Simulation summary

compound & space group & functional & result \\
\hline
Cu$_2$GeS$_3$ (copper germanium sulfide) & P31m & r²SCAN & mean Bader basin volume (Cu) 13.5 Å³; mean Bader basin volume (Ge) 14.7 Å³; mean Bader basin volume (S) 23.1 Å³ \\
Li$_2$Rh$_2$GeO$_6$ & C2/m & r²SCAN & mean Bader basin volume (Li) 3.1 Å³; mean Bader basin volume (Rh) 11.9 Å³; mean Bader basin volume (Ge) 6.5 Å³; mean Bader basin volume (O) 12.3 Å³ \\
Rb$_2$CuVS$_4$ & Fddd & r2SCAN+rVV10 & mean Bader basin volume (Rb) 27.5 Å³; mean Bader basin volume (Cu) 13.4 Å³; mean Bader basin volume (V) 9.5 Å³; mean Bader basin volume (S) 32.3 Å³ \\
HfZr3Mn8 & R3m & r²SCAN & mean Bader basin volume (Hf) 16.5 Å³; mean Bader basin volume (Zr) 16.0 Å³; mean Bader basin volume (Mn) 16.5 Å³ \\
TiCoCuIn & F-43m & r²SCAN & mean Bader basin volume (Ti) 10.7 Å³; mean Bader basin volume (Co) 15.5 Å³; mean Bader basin volume (Cu) 14.8 Å³; mean Bader basin volume (In) 17.4 Å³ \\
TiW$_5$Cr$_6$ & Immm & r²SCAN & mean Bader basin volume (Ti) 9.5 Å³; mean Bader basin volume (W) 17.2 Å³; mean Bader basin volume (Cr) 11.4 Å³ \\
Ti6InC & R-3 & r²SCAN & mean Bader basin volume (Ti) 14.8 Å³; mean Bader basin volume (In) 27.2 Å³; mean Bader basin volume (C) 14.6 Å³ \\
BaMgIr & P4/nmm & r²SCAN & mean Bader basin volume (Ba) 28.8 Å³; mean Bader basin volume (Mg) 6.5 Å³; mean Bader basin volume (Ir) 40.7 Å³ \\
La3PdPt2 & R-3c & r²SCAN & mean Bader basin volume (La) 23.8 Å³; mean Bader basin volume (Pd) 27.5 Å³; mean Bader basin volume (Pt) 30.9 Å³ \\
Rh$_{12}$Si$_5$ & I4/m & r²SCAN & mean Bader basin volume (Rh) 15.3 Å³; mean Bader basin volume (Si) 9.3 Å³ \\
C$_{13}$H$_{14}$FNO$_6$ & P-1 & r2SCAN+rVV10 & mean Bader basin volume (C) 8.5 Å³; mean Bader basin volume (H) 6.4 Å³; mean Bader basin volume (O) 15.8 Å³; mean Bader basin volume (N) 7.4 Å³; mean Bader basin volume (F) 13.7 Å³ \\
Sr$_2$NiPoO$_6$ & C2/m & r2SCAN+U & mean Bader basin volume (Sr) 16.2 Å³; mean Bader basin volume (Ni) 8.6 Å³; mean Bader basin volume (Po) 11.4 Å³; mean Bader basin volume (O) 13.3 Å³ \\
Ag$_3$Cu$_2$F$_7$ & I4/mmm & r2SCAN+U & mean Bader basin volume (Ag) 19.1 Å³; mean Bader basin volume (Cu) 8.1 Å³; mean Bader basin volume (F) 12.1 Å³ \\
K$_3$La$_3$TiS$_8$ & R-3m & r2SCAN+rVV10 & mean Bader basin volume (K) 21.5 Å³; mean Bader basin volume (La) 21.6 Å³; mean Bader basin volume (Ti) 9.4 Å³; mean Bader basin volume (S) 34.1 Å³ \\
Al$_3$O$_3$N & R-3m & r²SCAN & mean Bader basin volume (Al) 3.4 Å³; mean Bader basin volume (O) 12.8 Å³; mean Bader basin volume (N) 14.8 Å³ \\
Pu2C3-type lanthanum sesquicarbide & - & r²SCAN & mean Bader basin volume (La) 21.9 Å³; mean Bader basin volume (C) 14.1 Å³ \\
Rb$_2$LiDyBr$_6$ & Fm-3m & r2SCAN+rVV10 & mean Bader basin volume (Rb) 30.8 Å³; mean Bader basin volume (Li) 3.7 Å³; mean Bader basin volume (Dy) 15.4 Å³; mean Bader basin volume (Br) 39.7 Å³ \\
C$_4$H$_9$Cl$_2$N$_3$Pt & C2/c & r2SCAN+rVV10 & mean Bader basin volume (Pt) 22.4 Å³; mean Bader basin volume (C) 8.0 Å³; mean Bader basin volume (N) 13.6 Å³; mean Bader basin volume (H) 5.2 Å³; mean Bader basin volume (Cl) 30.0 Å³ \\
NaTl$_2$VBr$_6$ & R-3 & r2SCAN+U+rVV10 & mean Bader basin volume (Na) 9.1 Å³; mean Bader basin volume (Tl) 32.4 Å³; mean Bader basin volume (V) 10.2 Å³; mean Bader basin volume (Br) 35.3 Å³ \\
Sr2CeTa2N6 & I4/mmm & r²SCAN & mean Bader basin volume (Sr) 17.5 Å³; mean Bader basin volume (Ce) 15.5 Å³; mean Bader basin volume (Ta) 11.0 Å³; mean Bader basin volume (N) 15.2 Å³ \\
Nb3Te5 & P1 & r2SCAN+rVV10 & mean Bader basin volume (Nb) 16.2 Å³; mean Bader basin volume (Te) 31.4 Å³ \\
Mn$_2$Ru$_3$Al & Cmmm & r²SCAN & mean Bader basin volume (Mn) 10.0 Å³; mean Bader basin volume (Ru) 18.2 Å³; mean Bader basin volume (Al) 5.2 Å³ \\
FeSiB & C2/m & r²SCAN & mean Bader basin volume (Fe) 10.2 Å³; mean Bader basin volume (Si) 10.8 Å³; mean Bader basin volume (B) 9.0 Å³ \\
PdAuO$_2$ & C2/m & r²SCAN & mean Bader basin volume (Pd) 13.3 Å³; mean Bader basin volume (Au) 21.6 Å³; mean Bader basin volume (O) 10.3 Å³ \\
ScCuGa$_2$ & Pnma & r²SCAN & mean Bader basin volume (Sc) 11.6 Å³; mean Bader basin volume (Cu) 15.6 Å³; mean Bader basin volume (Ga) 18.2 Å³ \\
C$_{17}$H$_{14}$ClNO$_2$ & P-1 & r2SCAN+rVV10 & mean Bader basin volume (C) 10.1 Å³; mean Bader basin volume (H) 6.3 Å³; mean Bader basin volume (O) 13.6 Å³; mean Bader basin volume (N) 14.6 Å³; mean Bader basin volume (Cl) 31.5 Å³ \\
LaNi3Zn9 & C2/m & r²SCAN & mean Bader basin volume (La) 20.6 Å³; mean Bader basin volume (Ni) 13.6 Å³; mean Bader basin volume (Zn) 14.3 Å³ \\
C$_{14}$H$_{18}$O$_4$ & P2$_1$ & r2SCAN+rVV10 & mean Bader basin volume (C) 8.8 Å³; mean Bader basin volume (H) 6.5 Å³; mean Bader basin volume (O) 14.9 Å³ \\
Sc$_5$Pd$_4$Ga & P4/mmm & r²SCAN & mean Bader basin volume (Sc) 11.1 Å³; mean Bader basin volume (Pd) 25.1 Å³; mean Bader basin volume (Ga) 24.7 Å³ \\
Mg(N$_3$)$_2$·6H$_2$O & Fmmm & r2SCAN+rVV10 & mean Bader basin volume (Mg) 4.6 Å³; mean Bader basin volume (O) 19.2 Å³; mean Bader basin volume (N) 14.4 Å³; mean Bader basin volume (H) 1.9 Å³ \\
Sr4Nb2O9 & Immm & r²SCAN & mean Bader basin volume (Sr) 17.7 Å³; mean Bader basin volume (Nb) 9.0 Å³; mean Bader basin volume (O) 15.3 Å³ \\
Y$_2$B$_3$C$_2$ & Cmmm & r²SCAN & mean Bader basin volume (Y) 14.1 Å³; mean Bader basin volume (B) 7.6 Å³; mean Bader basin volume (C) 16.8 Å³ \\